First-principles data

We ran r2SCAN+rVV10 on Se7Sn5 (C2/m) and found that its crystallographic density Dx is 5.94 g/cm^3, its energy relative to the most stable decomposition products is 28 meV per atom, its E_coh is 3.45 eV atom⁻¹ and its Fermi-level density of states is 0.19 per eV per atom.
We ran r2SCANh on Nb8O28Sn7Zn (C2) and found that its average volume per atom is 14.3 Å³/atom.
When As2Te4Zr5 (C2/m) is calculated with r2SCAN+rVV10, the ΔHf is -1.19 eV atom⁻¹.
When the (001) surface of Pr3CuSi2 (Pnma) is calculated with r2SCAN meta-GGA, the E_surf is 0.96 J/m².
We ran r2SCAN meta-GGA on the (130) facet of C3Cr2V2 (Cmcm) and found that its E_surf is 1.92 J/m².
We ran r2SCAN meta-GGA on the (011) surface of Ir3Zn (Imm2) and found that its E_surf is 2.35 J/m².
We ran r2SCAN+rVV10 on Sc4SiS2 (R-3m) and found that its total magnetic moment per atom is 0.21 μB/atom.
We ran r2SCAN, against HSE06's band edges on an interstitial Cu atom in langasite-type Ga5La3O14Zr and found that its donor energy level below the bottom of the conduction band is 1.14 eV, its ionization energy of the deepest defect level, measured from the nearer band edge is 2.06 eV and its EA − EV is 4.45 eV.
When Pt4Rb3Tl4 (I-43m) is calculated with r2SCAN+rVV10, the total magnetic moment per atom is 0.00 μB/atom.
We ran r2SCAN meta-GGA on the (0001) facet of CuPbY (P6_3mc) and found that its E_surf is 1.36 J/m².
When Cu2GeO3 (Cc) is calculated with HSE06 hybrid DFT, the computed smallest direct band-gap energy Eg,dir is 1.76 eV, the computed band gap including spin-orbit coupling is 1.66 eV, the crystallographic density Dx is 5.32 g/cm^3 and the energy relative to the most stable decomposition products is 139 meV per atom.
When the (110) facet of AlBi2Ti4 (I4/mcm) is calculated with RPA, on RPBE's structures, the adsorption energy of CO in the random phase approximation is -3.20 eV.